Calculated properties

Within LDA, a (010)-oriented ZrSc$_{5}$N$_{6}$ surface in C2/m (9.5 Å slab) is found to have a work function Φ of 2.82 eV. The (010) surface of PbCdSn2Te4 in C2/m (6.6 Å film) was studied in r2SCAN+rVV10 (remark: doubtful), where its work function Φ equals 4.45 eV. a (10$\bar{1}$0)-oriented RhMg$_{2}$Si surface in P6$_{3}$/mmc (7.2 Å slab) was studied in GGA-PBEsol, where its work function Φ equals 3.80 eV. Within GGA-PBEsol, a (11$\bar{2}$0)-oriented NiPtCoFe surface in R3m (7.8 Å slab) is found to have a work function Φ of 4.75 eV. Within HSE, a neutral P monovacancy (VP) in a sheet of silicon phosphide (64 atoms per supercell) is found to have a work function Φ of 5.22 eV. a (10$\bar{1}$0)-oriented Fe$_{3}$CrSb$_{4}$ surface in P$\bar{3}$m1 (3.4 Å slab) was studied in PBEsol+SOC, where its work function Φ equals 4.66 eV. The (10-10) surface of TiCo3 in P63/mmc (10.9 Å film) was studied in r²SCAN (remark: doubtful), where its work function Φ equals 4.78 eV. Within SG4, the (100) surface of NiBi4 in P4/nbm (13.0 Å film) is found to have a work function Φ of 3.71 eV.